Calculated properties

According to PET-OMat-S (machine-learned potential), Fe3Co4Ni5 in Pmm2 (+0.5% biaxial strain in the (001) plane) has a volume of 11.0 Å^3/atom.

According to DFT-r2SCAN, CaCu2Te2 in P-3m1 has an electron effective mass of 0.42 m_e.

At the DFT-PBEsol level, Ni12Pt2MoCr in #65 shows a net magnetization of 0.06 μB per atom.

At the DFT-PBEsol level, SnFe7 in #139 shows a density of states within about 0.2 eV of the Fermi energy of 0.862 states/eV per atom, a spin polarization near the Fermi level of -9.25 %, a maximum spin magnetic moment on a single atom of 2.442 μB, an E_MCA (positive: easy axis, negative: easy plane) of 0.051 meV atom⁻¹, a MAE density (easy axis if positive) of 0.673 MJ/m³ and an orbital magnetic moment of the most magnetic element of 0.057 μB.

According to DFT-HSE06, GaNiU in #189 (remark: doubtful: it relaxed to a cell whose proportions differ from the given one's by over 8%) has a computed electronic band gap of 0.00 eV. In experiments on it, the band gap is 0 eV (a metal, no gap).

According to r2SCAN0, AlCu2BSe4 in #82 has a computed electronic band gap of 3.54 eV.

According to SevenNet-0 (machine-learned potential), ZnHg2Te3 in #71 (remark: without LO-TO splitting) has a highest-frequency Γ mode without LO–TO splitting of 101 cm-1.

At the DFT-PBEsol level, Al6N5As in #146 (biaxially strained by -0.5% in the (0001) plane) shows a computed lowest direct band-gap energy E_dir of 2.091 eV.

According to optPBE-vdW, GaMg2O4 in #139 has a density of states within about 0.2 eV of the Fermi energy of 0.718 states/eV per atom.

According to DFT-PBEsol, Ta12FeOs3 in I4/mmm has a volume of 16.5 Å^3/atom.

According to DFT (LDA), Ag5Pt4Ni in Pmmm has a softest optical mode frequency at q = 0 (negative if unstable) of 18.13 cm-1.

At the RS-DDH level, GdOH in R-3m shows a computed electronic band gap of 3.97 eV.